LAK on r2SCAN geometries predicts that an O atom (bonded to 3 In and 1 Ga; 3.64 Å from the defect) at an O vacancy (charge +2; the missing O was bonded to 3 In and 1 Ga; nearest metals In at 2.3 Å, In at 2.4 Å, Ga at 2.4 Å, In at 2.5 Å and Ga at 3.7 Å) in amorphous oxide with a metal composition of In:Ga:Zn = 3:2:1 (remark: such values missed their lab check; a learned potential made the glass) has a ¹⁷O C_Q of 4.11 MHz.